formula  case  theory  remark  result
clean (110) surface of RuAl  surface Ru atom (bonded to 6 Al and 4 Ru, and to Cl and Al of the adsorbate; 0.1 Å above the adsorbate-free surface's top heavy atom) beside intact adsorbed AlMe2Cl, coverage = 1.00/nm2  r2SCAN ΔSCF on r2SCAN+rVV10 geometries  its lab check passed, but had no case like this; at best metastable, as a reacted form is lower  Ru 3d5/2 binding energy shift relative to the substrate peak 0.12 eV; Ru 3d5/2 initial-state shift vs. the substrate line 0.19 eV; relaxation contribution to the Ru 3d5/2 chemical shift with respect to the substrate peak -0.07 eV
pristine ruthenium (0001) substrate  Ru atom (in C5H5Ru; bonded to 5 C, and to 3 Ru of the surface) of the adsorbed product of the step RuCp2 → Ru(C5H5)* + C5H5*, coverage = 0.99/nm2  r2SCAN ΔSCF on r2SCAN+rVV10 geometries  not checked against measurements; the product may have lower forms; less sure for a transition metal in a compound  core-level Ru 3d5/2 binding-energy shift (relative to Ru bonded to 10 C in gaseous RuCp2, after adding the adsorbate-free surface's work function) -0.91 eV; initial-state part of the Ru 3d5/2 shift (relative to Ru bonded to 10 C in gaseous RuCp2, after adding the adsorbate-free surface's work function) 2.31 eV; final-state (screening) part of the Ru 3d5/2 shift (relative to Ru bonded to 10 C in gaseous RuCp2, after adding the adsorbate-free surface's work function) -3.22 eV